Simulation summary

Q: What does RPBE give for B diffusion along the Σ13 (31-40)[0001] symmetric tilt grain boundary in hcp Ru (remark: the same calculation in r2SCAN missed its lab check)?
A: The energy of the substitutional B above the most stable state of B there is 0.61 eV and the energy of the interstitial B above the most stable state of B there is 0.00 eV.

Q: What does PBEsol give for B diffusion along the Rh(111)/N-terminated TiN(111) coincidence interface (coincidence-site match of 16:13 surface cells, θ = 13.9°, TiN strain -0.4%, -0.4%) (remark: the same calculation in r2SCAN missed its lab check; an idealized interface)?
A: The energy of the substitutional B above the most stable state of B there is 0.66 eV and the energy of the interstitial B above the most stable state of B there is 0.00 eV.

Q: What does PBEsol give for B diffusion along the Σ19 (116)[1-10] symmetric tilt grain boundary in bcc Mo (remark: the same calculation in r2SCAN missed its lab check)?
A: The energy of the substitutional B above the most stable state of B there is 0.50 eV and the energy of the interstitial B above the most stable state of B there is 0.00 eV.